We ran AMSET without the carriers' screening of phonons (r²SCAN's bands fitted to HSE06's, with spin-orbit coupling) on SnBeCuAgTe<sub>4</sub> (I-4, no. 82) (temperature: 600, bands: hse06, carriers: electrons, doping: 19) and found that its rate at which polar phonons scatter electrons in the pure crystal at 600 K is 22.2 per ps and its Seebeck coefficient with 10¹⁹ electrons per cm³ at 600 K by AMSET is -276 μV/K. When ordered Cd<sub>0.25</sub>Zn<sub>0.75</sub>Sb<sub>2</sub> (P2<sub>1</sub>, no. 4) (temperature: 600, bands: hse06, carriers: electrons, doping: 19) is calculated with AMSET without the carriers' screening of phonons (r²SCAN's bands fitted to HSE06's, with spin-orbit coupling), the rate at which polar phonons scatter electrons in the pure crystal at 600 K is 19.3 per ps and the Seebeck coefficient with 10¹⁹ electrons per cm³ at 600 K by AMSET is -470 μV/K. When CdSb<sub>2</sub> (I4<sub>1</sub>22, no. 98) (temperature: 600, bands: hse06, carriers: electrons, doping: 19) is calculated with AMSET without the carriers' screening of phonons (r²SCAN's bands fitted to HSE06's, with spin-orbit coupling), the rate at which polar phonons scatter electrons in the pure crystal at 600 K is 42.7 per ps and the Seebeck coefficient with 10¹⁹ electrons per cm³ at 600 K by AMSET is -197 μV/K. When Bi<sub>3</sub>Zn<sub>8</sub>Sb<sub>13</sub> (P1, no. 1) (temperature: 600, bands: hse06, carriers: electrons, doping: 19) is calculated with AMSET without the carriers' screening of phonons (r²SCAN's bands fitted to HSE06's, with spin-orbit coupling), the rate at which polar phonons scatter electrons in the pure crystal at 600 K is 16.0 per ps and the Seebeck coefficient with 10¹⁹ electrons per cm³ at 600 K by AMSET is -433 μV/K. We ran AMSET without the carriers' screening of phonons (r²SCAN's bands fitted to HSE06's, with spin-orbit coupling) on SnTe (Pnma, no. 62) (temperature: 600, bands: hse06, carriers: electrons, doping: 19) and found that its rate at which polar phonons scatter electrons in the pure crystal at 600 K is 58.7 per ps and its Seebeck coefficient with 10¹⁹ electrons per cm³ at 600 K by AMSET is -285 μV/K. When alpha-As<sub>2</sub>Te<sub>3</sub> (C2/m, no. 12) (temperature: 600, bands: hse06, carriers: electrons, doping: 19) is calculated with AMSET without the carriers' screening of phonons (r²SCAN's bands fitted to HSE06's, with spin-orbit coupling), the rate at which polar phonons scatter electrons in the pure crystal at 600 K is 62.9 per ps and the Seebeck coefficient with 10¹⁹ electrons per cm³ at 600 K by AMSET is -304 μV/K. We ran AMSET without the carriers' screening of phonons (r²SCAN's bands fitted to HSE06's, with spin-orbit coupling) on Sn3TeSe2 (P21/c) (temperature: 600, bands: hse06, carriers: electrons, doping: 19) and found that its rate at which polar phonons scatter electrons in the pure crystal at 600 K is 68.2 per ps and its Seebeck coefficient with 10¹⁹ electrons per cm³ at 600 K by AMSET is -357 μV/K. When alpha-GeSe (Pnma) (temperature: 600, bands: hse06, carriers: electrons, doping: 19) is calculated with AMSET without the carriers' screening of phonons (r²SCAN's bands fitted to HSE06's, with spin-orbit coupling), the rate at which polar phonons scatter electrons in the pure crystal at 600 K is 85.1 per ps and the Seebeck coefficient with 10¹⁹ electrons per cm³ at 600 K by AMSET is -409 μV/K.